HSE12 run on ThOI₂ (R3m, #160), 2D form, 2 ML finished: theoretical minimum direct energy gap = 2.800 eV